rhombohedral SnScS₃ (space group No. 146) by r2SCAN+rVV10 → mean atomic volume 22 Å³/atom
hexagonal MgLiB₄ (space group No. 191) by r²SCAN → theoretical electronic band gap 0.0 eV
LaNdRhIrO6 (space group P21), (112) surface by r²SCAN (remark: may be polar) → surface formation energy 1.7 J m-2
monoclinic Cu₂PbO₂ (space group No. 15), temperature: 300 by HSE06 → phonon thermal conductivity along c at 300 K from Boltzmann transport calculations with the HSE06 hybrid functional 3.00 W/m-K
monoclinic Rb₂BrCl₅ (space group No. 11), (010) slab by r²SCAN → surface formation energy 0.1 J m-2
cubic Re₃Zr₃O (space group No. 227) by Meep, on r2SCAN → image contrast of the mask's dense lines 91.3 %, mask's best-focus shift between two pitches 10.1 nm
MgCu2HgSn2 (space group P-4m2) by r²SCAN → E_form 0.0 eV/atom
cubic ReSc₃N₄ (space group No. 221) by PBEsol → mean atomic volume 10 Å³/atom
stranskiite (CuZn₂As₂O₈) by r2SCAN+U → K_0 86 GPa
monoclinic Na₃C₆S (space group No. 11) by PBEsol → mean atomic volume 13 Å³/atom
LiMg6ScO8 (space group Fm-3m) by r2SCAN+rVV10 → mean atomic volume 9 Å³/atom
rhombohedral Ra₆TmAcB₆O₁₈ (space group No. 148) by r²SCAN (remark: 4f moments left out) → net magnetic moment μ 0.0 μB per atom
rhombohedral barium orthoarsenate (Ba₃(AsO₄)₂) (space group No. 166) by r²SCAN → theoretical electronic band gap 5.2 eV
orthorhombic ZrHfON₂ (space group No. 73) by r2SCAN with the gap of HSE06, with independent particles → largest principal refractive index at 532 nm 2.73
LiCuFeSnS4 (space group I-4) by r2SCAN+U → theoretical electronic band gap 1.2 eV
L12 AlCu₃ by r2SCAN, from the Fermi surface → average unscreened plasma frequency 9.18 eV
SrC3H (space group P-3m1) by r²SCAN → mean atomic volume 13 Å³/atom
hexagonal GaSrC₃ (space group No. 191) by r²SCAN → crystal density 4.22 g cm⁻³, energy above the convex hull of competing phases -52 meV per atom, cohesive energy per atom 5.78 eV/atom, electronic DOS g(E_F) 0.23 per eV per atom
cubic MgNaP₇ (space group No. 198) by r2SCAN+rVV10 → E_form -0.3 eV/atom
monoclinic AlCs₂OHF₅ (space group No. 3) by r2SCAN+rVV10 → crystal density 4.05 g cm⁻³, cohesive energy per atom 4.45 eV/atom
tetragonal Bi₂YO₄I (space group No. 123) by Meep, on r2SCAN with the gap of HSE06 → wire-grid extinction ratio (ER) at λ = 248 nm 28.7 dB, transmission of the wire grid at 248 nm 42 %
monoclinic ScCdCuTl₂Te₄ (space group No. 12) by r²SCAN → lattice contribution to the thermal conductivity at 300 K, maximized over direction (Boltzmann equation, r2SCAN functional) 0.49 W/m-K, Tr(κ_L)/3 of the isotopically pure material at 300 K (BTE, r2SCAN functional) 0.31 W/m-K, four-phonon scattering fraction for heat-carrying modes at 300 K from the Boltzmann transport equation with r2SCAN 25.1 %, mean free path above which phonons carry half of the heat at 300 K (Boltzmann transport, r²SCAN) 2.3 nm, aa component of the lattice thermal conductivity tensor at 300 K (BTE with r2SCAN force constants) 0.26 W/m-K, κ_ph(300 K) parallel to b from the Peierls–Boltzmann equation at the r²SCAN level 0.49 W/m-K
monoclinic CoFe₃Si₄ (space group No. 4) by r²SCAN → E_form -0.3 eV/atom
tetragonal GeSi₇C₈ (space group No. 115) by r²SCAN → net magnetic moment μ 0.0 μB per atom
trigonal BiSn₅Rh₆ (space group No. 157) by r²SCAN → crystal density 10.02 g cm⁻³, energy above the convex hull of competing phases 17 meV per atom, cohesive energy per atom 4.69 eV/atom, electronic DOS g(E_F) 0.35 per eV per atom
triclinic BiAl₅Ga₄Sb₆As₂ (space group No. 1) by r²SCAN → net magnetic moment μ 0.0 μB per atom
WTe3O9 (space group P31c) by r2SCAN+rVV10 → pressure coefficient of the mean refractive index 21.10 10⁻³ per GPa, stress-optical constant C_max 7.96 per TPa, maximum acousto-optic figure of merit M_2 for longitudinal waves 35.50 10⁻¹⁵ s³/kg, maximum n⁷p²/(ρv) for Brillouin scattering 685.5 10⁻⁹ m² s/kg
inverse Heusler GaCoFe₂ by OFR2 → net magnetic moment μ 1.3 μB per atom; vs experiment: GaCoFe2 (L2_1, Fm-3m): saturation moment per atom 1.27 μB
CaRe4B4 (space group P42/n) by r²SCAN → crystal density 11.95 g cm⁻³, energy above the convex hull of competing phases -15 meV per atom, cohesive energy per atom 6.68 eV/atom, electronic DOS g(E_F) 0.43 per eV per atom
rhombohedral Zn₁₇La₂ (space group No. 166) by r2SCAN, from the optical spectrum → intraband plasma energy ħω_p 4.06 eV
orthorhombic SnSc₂S₄ (space group No. 62) by r²SCAN → crystal density 3.70 g cm⁻³, energy above the convex hull of competing phases 35 meV per atom, cohesive energy per atom 4.98 eV/atom
orthorhombic Ge₁₉S₂₂ (space group No. 38) by r2SCAN+D4 with independent particles and HSE06's gap → variation of the optical absorption onset with polarisation 1.29 eV, theoretical maximum solar cell efficiency for a film 500 nm thick 29.0 %, high-frequency dielectric constant ε_∞ in the independent-particle approximation 7.13, α at λ = 589 nm 10.76 per μm